Computed values

With binary-encounter-Bethe (BEB) theory on G0W0 levels//ωB97X-D3(BJ), we obtain for gaseous FeO(OH)2 (name: dihydroxooxoiron) (remark: not checked against measurements) an electron-impact ionisation rate coefficient for Maxwellian electrons at kT = 2 eV of 1.1e-16 m³/s, an electron-impact ionisation rate coefficient for Maxwellian electrons at kT = 3 eV of 1.2e-15 m³/s, an electron-impact ionisation rate coefficient for Maxwellian electrons at kT = 5 eV of 8.9e-15 m³/s and an electron-impact ionisation rate coefficient for Maxwellian electrons at kT = 10 eV of 5.2e-14 m³/s.
With binary-encounter-Bethe (BEB) theory on G0W0 levels//ωB97X-D3(BJ), we obtain for gaseous SeH(iPr) (name: hydrido(isopropyl)selenium) (remark: not checked against measurements) an electron-impact ionisation rate coefficient for Maxwellian electrons at kT = 2 eV of 5.3e-16 m³/s, an electron-impact ionisation rate coefficient for Maxwellian electrons at kT = 3 eV of 3.7e-15 m³/s, an electron-impact ionisation rate coefficient for Maxwellian electrons at kT = 5 eV of 2.2e-14 m³/s and an electron-impact ionisation rate coefficient for Maxwellian electrons at kT = 10 eV of 1e-13 m³/s.
With binary-encounter-Bethe (BEB) theory on G0W0 levels//ωB97X-D3(BJ), we obtain for gaseous SnFI3 (name: fluorotriiodotin) (remark: not checked against measurements) an electron-impact ionisation rate coefficient for Maxwellian electrons at kT = 2 eV of 8.1e-16 m³/s, an electron-impact ionisation rate coefficient for Maxwellian electrons at kT = 3 eV of 6.3e-15 m³/s, an electron-impact ionisation rate coefficient for Maxwellian electrons at kT = 5 eV of 3.7e-14 m³/s and an electron-impact ionisation rate coefficient for Maxwellian electrons at kT = 10 eV of 1.7e-13 m³/s.
With binary-encounter-Bethe (BEB) theory on G0W0 levels//ωB97X-D3(BJ), we obtain for gaseous ClF4 (name: chlorine tetrafluoride) (remark: not checked against measurements) an electron-impact ionisation rate coefficient for Maxwellian electrons at kT = 2 eV of 2.2e-17 m³/s, an electron-impact ionisation rate coefficient for Maxwellian electrons at kT = 3 eV of 3.6e-16 m³/s, an electron-impact ionisation rate coefficient for Maxwellian electrons at kT = 5 eV of 4e-15 m³/s and an electron-impact ionisation rate coefficient for Maxwellian electrons at kT = 10 eV of 3.2e-14 m³/s.
With binary-encounter-Bethe (BEB) theory on G0W0 levels//ωB97X-D3(BJ), we obtain for gaseous Ph (name: phenyl radical) (remark: not checked against measurements) an electron-impact ionisation rate coefficient for Maxwellian electrons at kT = 2 eV of 4.6e-16 m³/s, an electron-impact ionisation rate coefficient for Maxwellian electrons at kT = 3 eV of 3.3e-15 m³/s, an electron-impact ionisation rate coefficient for Maxwellian electrons at kT = 5 eV of 2e-14 m³/s and an electron-impact ionisation rate coefficient for Maxwellian electrons at kT = 10 eV of 9.8e-14 m³/s.
Calculations on gaseous CoI(CO)2 (name: dicarbonyliodocobalt) with binary-encounter-Bethe (BEB) theory on G0W0 levels//ωB97X-D3(BJ) (remark: not checked against measurements) yield an electron-impact ionisation rate coefficient for Maxwellian electrons at kT = 2 eV of 7.9e-16 m³/s, an electron-impact ionisation rate coefficient for Maxwellian electrons at kT = 3 eV of 4.9e-15 m³/s, an electron-impact ionisation rate coefficient for Maxwellian electrons at kT = 5 eV of 2.5e-14 m³/s and an electron-impact ionisation rate coefficient for Maxwellian electrons at kT = 10 eV of 1.1e-13 m³/s.
Calculations on gaseous Ir(OAc)3 (name: tris(acetato)iridium) with binary-encounter-Bethe (BEB) theory on G0W0 levels//ωB97X-D3(BJ) (remark: not checked against measurements) yield an electron-impact ionisation rate coefficient for Maxwellian electrons at kT = 2 eV of 8.2e-16 m³/s, an electron-impact ionisation rate coefficient for Maxwellian electrons at kT = 3 eV of 6e-15 m³/s, an electron-impact ionisation rate coefficient for Maxwellian electrons at kT = 5 eV of 3.8e-14 m³/s and an electron-impact ionisation rate coefficient for Maxwellian electrons at kT = 10 eV of 2e-13 m³/s.
With binary-encounter-Bethe (BEB) theory on G0W0 levels//ωB97X-D3(BJ), we obtain for gaseous IrO2(OH) (name: hydroxodioxoiridium) (remark: not checked against measurements) an electron-impact ionisation rate coefficient for Maxwellian electrons at kT = 2 eV of 1.4e-16 m³/s, an electron-impact ionisation rate coefficient for Maxwellian electrons at kT = 3 eV of 1.4e-15 m³/s, an electron-impact ionisation rate coefficient for Maxwellian electrons at kT = 5 eV of 1e-14 m³/s and an electron-impact ionisation rate coefficient for Maxwellian electrons at kT = 10 eV of 6e-14 m³/s.
Calculations on gaseous C2F3Cl (name: chlorotrifluoroethylene) with binary-encounter-Bethe (BEB) theory on G0W0 levels//ωB97X-D3(BJ) (remark: not checked against measurements) yield an electron-impact ionisation rate coefficient for Maxwellian electrons at kT = 2 eV of 1.1e-16 m³/s, an electron-impact ionisation rate coefficient for Maxwellian electrons at kT = 3 eV of 1e-15 m³/s, an electron-impact ionisation rate coefficient for Maxwellian electrons at kT = 5 eV of 7.9e-15 m³/s and an electron-impact ionisation rate coefficient for Maxwellian electrons at kT = 10 eV of 5e-14 m³/s.
Calculations on gaseous TaCl4(OSiMe3) (name: tetrachloro(trimethylsiloxo)tantalum) with binary-encounter-Bethe (BEB) theory on G0W0 levels//ωB97X-D3(BJ) (remark: not checked against measurements) yield an electron-impact ionisation rate coefficient for Maxwellian electrons at kT = 2 eV of 5.5e-16 m³/s, an electron-impact ionisation rate coefficient for Maxwellian electrons at kT = 3 eV of 5.5e-15 m³/s, an electron-impact ionisation rate coefficient for Maxwellian electrons at kT = 5 eV of 4e-14 m³/s and an electron-impact ionisation rate coefficient for Maxwellian electrons at kT = 10 eV of 2.2e-13 m³/s.
Calculations on gaseous SiHEt3 (name: triethylsilane) with binary-encounter-Bethe (BEB) theory on G0W0 levels//ωB97X-D3(BJ) (remark: not checked against measurements) yield an electron-impact ionisation rate coefficient for Maxwellian electrons at kT = 2 eV of 4.2e-16 m³/s, an electron-impact ionisation rate coefficient for Maxwellian electrons at kT = 3 eV of 4e-15 m³/s, an electron-impact ionisation rate coefficient for Maxwellian electrons at kT = 5 eV of 2.8e-14 m³/s and an electron-impact ionisation rate coefficient for Maxwellian electrons at kT = 10 eV of 1.5e-13 m³/s.
With binary-encounter-Bethe (BEB) theory on G0W0 levels//ωB97X-D3(BJ), we obtain for gaseous V(O)Me2 (name: dimethyloxovanadium) (remark: not checked against measurements) an electron-impact ionisation rate coefficient for Maxwellian electrons at kT = 2 eV of 3e-16 m³/s, an electron-impact ionisation rate coefficient for Maxwellian electrons at kT = 3 eV of 2.5e-15 m³/s, an electron-impact ionisation rate coefficient for Maxwellian electrons at kT = 5 eV of 1.6e-14 m³/s and an electron-impact ionisation rate coefficient for Maxwellian electrons at kT = 10 eV of 8.4e-14 m³/s.
With binary-encounter-Bethe (BEB) theory on Hartree-Fock orbitals with an ωB97M-V threshold, we obtain for gaseous Hf(OMe)4(OMe2) (name: (dimethyl ether)tetramethoxohafnium) (remark: not checked against measurements) an electron-impact ionisation rate coefficient for Maxwellian electrons at kT = 2 eV of 5.9e-16 m³/s, an electron-impact ionisation rate coefficient for Maxwellian electrons at kT = 3 eV of 4.7e-15 m³/s, an electron-impact ionisation rate coefficient for Maxwellian electrons at kT = 5 eV of 3.2e-14 m³/s and an electron-impact ionisation rate coefficient for Maxwellian electrons at kT = 10 eV of 1.8e-13 m³/s.
With binary-encounter-Bethe (BEB) theory on G0W0 levels//ωB97X-D3(BJ), we obtain for gaseous Ta(NtBu)(NMe2)2 (name: (tert-butylimido)bis(dimethylamido)tantalum) (remark: not checked against measurements) an electron-impact ionisation rate coefficient for Maxwellian electrons at kT = 2 eV of 2.1e-15 m³/s, an electron-impact ionisation rate coefficient for Maxwellian electrons at kT = 3 eV of 1.2e-14 m³/s, an electron-impact ionisation rate coefficient for Maxwellian electrons at kT = 5 eV of 6.3e-14 m³/s and an electron-impact ionisation rate coefficient for Maxwellian electrons at kT = 10 eV of 2.9e-13 m³/s.
With binary-encounter-Bethe (BEB) theory on G0W0 levels//ωB97X-D3(BJ), we obtain for gaseous Sb(NEtMe)2(OH) (name: bis(ethylmethylamido)(hydroxo)antimony) (remark: not checked against measurements) an electron-impact ionisation rate coefficient for Maxwellian electrons at kT = 2 eV of 9.7e-16 m³/s, an electron-impact ionisation rate coefficient for Maxwellian electrons at kT = 3 eV of 6.8e-15 m³/s, an electron-impact ionisation rate coefficient for Maxwellian electrons at kT = 5 eV of 4.1e-14 m³/s and an electron-impact ionisation rate coefficient for Maxwellian electrons at kT = 10 eV of 2.1e-13 m³/s.
Calculations on gaseous GeHEt2 (name: diethylhydridogermanium) with binary-encounter-Bethe (BEB) theory on G0W0 levels//ωB97X-D3(BJ) (remark: not checked against measurements) yield an electron-impact ionisation rate coefficient for Maxwellian electrons at kT = 2 eV of 6.8e-16 m³/s, an electron-impact ionisation rate coefficient for Maxwellian electrons at kT = 3 eV of 4.5e-15 m³/s, an electron-impact ionisation rate coefficient for Maxwellian electrons at kT = 5 eV of 2.6e-14 m³/s and an electron-impact ionisation rate coefficient for Maxwellian electrons at kT = 10 eV of 1.3e-13 m³/s.
Calculations on gaseous PFCl (name: chlorofluorophosphorus) with binary-encounter-Bethe (BEB) theory on G0W0 levels//ωB97X-D3(BJ) (remark: not checked against measurements) yield an electron-impact ionisation rate coefficient for Maxwellian electrons at kT = 2 eV of 1.9e-16 m³/s, an electron-impact ionisation rate coefficient for Maxwellian electrons at kT = 3 eV of 1.5e-15 m³/s, an electron-impact ionisation rate coefficient for Maxwellian electrons at kT = 5 eV of 9.6e-15 m³/s and an electron-impact ionisation rate coefficient for Maxwellian electrons at kT = 10 eV of 5.1e-14 m³/s.
Calculations on gaseous PtBr4 (name: platinum tetrabromide) with binary-encounter-Bethe (BEB) theory on G0W0 levels//ωB97X-D3(BJ) (remark: not checked against measurements; a ground state's spin is unsure) yield an electron-impact ionisation rate coefficient for Maxwellian electrons at kT = 2 eV of 8.4e-16 m³/s, an electron-impact ionisation rate coefficient for Maxwellian electrons at kT = 3 eV of 6.7e-15 m³/s, an electron-impact ionisation rate coefficient for Maxwellian electrons at kT = 5 eV of 4.1e-14 m³/s and an electron-impact ionisation rate coefficient for Maxwellian electrons at kT = 10 eV of 1.9e-13 m³/s.
Calculations on gaseous Ru(dmae)2 (name: bis(2-dimethylaminoethoxo)ruthenium) with binary-encounter-Bethe (BEB) theory on G0W0 levels//ωB97X-D3(BJ) (remark: not checked against measurements; a ground state's spin is unsure) yield an electron-impact ionisation rate coefficient for Maxwellian electrons at kT = 2 eV of 2.8e-15 m³/s, an electron-impact ionisation rate coefficient for Maxwellian electrons at kT = 3 eV of 1.5e-14 m³/s, an electron-impact ionisation rate coefficient for Maxwellian electrons at kT = 5 eV of 7.1e-14 m³/s and an electron-impact ionisation rate coefficient for Maxwellian electrons at kT = 10 eV of 3.1e-13 m³/s.